Simulation summary

At the r²SCAN+rVV10 level, silver indium chloride (Ag5In2Cl12) (C2/m, No. 12) shows an average Bader charge of Ag of 0.68 e, an average Bader charge of In of 1.73 e and an average Bader charge of Cl of -0.57 e.
At the r²SCAN level, lithium yttrium bismuth sulfide (Li2YBiS4) (P2/m, No. 10) shows an average Bader charge of Li of 0.91 e, an average Bader charge of Y of 2.02 e, an average Bader charge of Bi of 1.39 e and an average Bader charge of S of -1.31 e.
At the r²SCAN+rVV10 level, rubidium silver copper bromide (RbAgCu2Br4) (I222, No. 23) shows an average Bader charge of Rb of 0.84 e, an average Bader charge of Ag of 0.48 e, an average Bader charge of Cu of 0.45 e and an average Bader charge of Br of -0.56 e.
At the r²SCAN level, Ti2TaIr3 intermetallic (Pmma, No. 51) shows an average Bader charge of Ti of 1.54 e, an average Bader charge of Ta of 1.37 e and an average Bader charge of Ir of -1.49 e.
At the r²SCAN level, Sc6Ni2Cu intermetallic (Immm, No. 71) shows an average Bader charge of Sc of 1.10 e, an average Bader charge of Ni of -2.08 e and an average Bader charge of Cu of -2.47 e.
According to r²SCAN, lanthanum iridium oxide (La2IrO5) (I4/m, No. 87) has an average Bader charge of La of 2.18 e, an average Bader charge of Ir of 1.51 e and an average Bader charge of O of -1.18 e.
At the r²SCAN+rVV10 level, calcium cadmium chloride (Ca3CdCl8) (R-3m, No. 166) shows an average Bader charge of Ca of 1.60 e, an average Bader charge of Cd of 1.23 e and an average Bader charge of Cl of -0.75 e.
At the r²SCAN+rVV10 level, C8H8Cl4N4Pt (Cmce, No. 64) shows an average Bader charge of Pt of 1.19 e, an average Bader charge of C of 0.55 e, an average Bader charge of N of -1.25 e, an average Bader charge of H of 0.14 e and an average Bader charge of Cl of -0.44 e.
At the r²SCAN level, ordered Ba0.5Ca0.5AgIn (P-3m1, No. 164) shows an average Bader charge of Ba of 1.28 e, an average Bader charge of Ca of 1.37 e, an average Bader charge of Ag of -0.89 e and an average Bader charge of In of -0.43 e.
At the r²SCAN+U level, sodium neptunium fluoride (Na2NpF8) (I4/mmm, No. 139) shows an average Bader charge of Na of 0.92 e, an average Bader charge of Np of 3.22 e and an average Bader charge of F of -0.63 e.
According to r²SCAN+rVV10, niobium molybdenum sulfide (Nb2MoS6) (C2/m, No. 12) has an average Bader charge of Nb of 1.88 e, an average Bader charge of Mo of 1.20 e and an average Bader charge of S of -0.83 e.
At the r²SCAN level, Nb2CuSn (P4/mmm) shows an average Bader charge of Nb of 0.56 e, an average Bader charge of Cu of -0.57 e and an average Bader charge of Sn of -0.54 e.
At the r²SCAN level, Sr3Au4Zn2In2 intermetallic (P-3m1, No. 164) shows an average Bader charge of Sr of 1.42 e, an average Bader charge of Au of -1.25 e, an average Bader charge of Zn of -0.07 e and an average Bader charge of In of 0.44 e.
At the r²SCAN level, MgIrPdAl (F-43m) shows an average Bader charge of Mg of 1.62 e, an average Bader charge of Ir of -2.38 e, an average Bader charge of Pd of -1.23 e and an average Bader charge of Al of 1.99 e.
At the r²SCAN level, CaYB (Cmcm) shows an average Bader charge of B of -1.26 e.
According to r²SCAN, TiTa2V2B6 (Cmmm) has an average Bader charge of Ti of 1.55 e, an average Bader charge of Ta of 1.17 e, an average Bader charge of V of 1.05 e and an average Bader charge of B of -1.00 e.
According to r²SCAN, calcium titanium oxide (CaTiO3) (R-3, No. 148) has an average Bader charge of Ca of 1.59 e, an average Bader charge of Ti of 2.32 e and an average Bader charge of O of -1.30 e.
According to r²SCAN, calcium magnesium silicide (Ca5Mg19Si12) (P-62m, No. 189) has an average Bader charge of Ca of 1.41 e, an average Bader charge of Mg of 1.53 e and an average Bader charge of Si of -3.01 e.
According to r²SCAN+U, cesium barium neptunium oxide (CsBa2NpO5) (Immm, No. 71) has an average Bader charge of Cs of 0.83 e, an average Bader charge of Ba of 1.54 e, an average Bader charge of Np of 2.62 e and an average Bader charge of O of -1.30 e.
At the r²SCAN+rVV10 level, C15H14N2 (Fdd2, No. 43) shows an average Bader charge of C of 0.12 e, an average Bader charge of H of 0.06 e and an average Bader charge of N of -1.29 e.
At the r²SCAN level, lanthanum rhodium tin phosphide (LaRh5SnP2) (P4/mmm, No. 123) shows an average Bader charge of La of 1.61 e, an average Bader charge of Rh of -0.44 e, an average Bader charge of Sn of 0.77 e and an average Bader charge of P of -0.08 e.
At the r²SCAN level, TlLu2CuS4 (Cmcm) shows an average Bader charge of Tl of 0.65 e, an average Bader charge of Lu of 1.98 e, an average Bader charge of Cu of 0.46 e and an average Bader charge of S of -1.27 e.
According to r²SCAN, Hf3MoC4 (R-3m) has an average Bader charge of Hf of 2.06 e, an average Bader charge of Mo of 1.48 e and an average Bader charge of C of -1.92 e.
According to r²SCAN+U+rVV10, silver manganese iodide (AgMn3I8) (C2/m, No. 12) has an average Bader charge of Ag of 0.43 e, an average Bader charge of Mn of 1.21 e and an average Bader charge of I of -0.51 e.
At the r²SCAN level, SrCo2Al5 (Immm) shows an average Bader charge of Sr of 1.32 e, an average Bader charge of Co of -3.75 e and an average Bader charge of Al of 1.24 e.
At the r²SCAN level, SrO2 (Pnma) shows an average Bader charge of Sr of 1.63 e and an average Bader charge of O of -0.81 e.
At the r²SCAN level, HfMoSb4 (Cm) shows an average Bader charge of Hf of 1.45 e, an average Bader charge of Mo of 0.37 e and an average Bader charge of Sb of -0.46 e.
According to r²SCAN+U, CoHPO4·H2O (R-3, No. 148) has an average Bader charge of Co of 1.49 e, an average Bader charge of H of 0.65 e, an average Bader charge of P of 3.87 e and an average Bader charge of O of -1.46 e.
According to r²SCAN, Nb4Zn5 intermetallic (I4/mmm, No. 139) has an average Bader charge of Nb of 0.45 e and an average Bader charge of Zn of -0.36 e.
At the r²SCAN+rVV10 level, silver scandium telluride (AgScTe2) (P2/m, No. 10) shows an average Bader charge of Ag of 0.21 e, an average Bader charge of Sc of 1.69 e and an average Bader charge of Te of -0.95 e.
According to r²SCAN, calcium magnesium palladium germanide (CaMgPdGe2) (I-4m2, No. 119) has an average Bader charge of Ca of 1.40 e, an average Bader charge of Mg of 1.58 e, an average Bader charge of Pd of -0.90 e and an average Bader charge of Ge of -1.04 e.
At the r²SCAN+rVV10 level, rubidium indium aluminum iodide (RbInAl2I8) (P-3, No. 147) shows an average Bader charge of Rb of 0.89 e, an average Bader charge of In of 0.66 e, an average Bader charge of Al of 2.19 e and an average Bader charge of I of -0.74 e.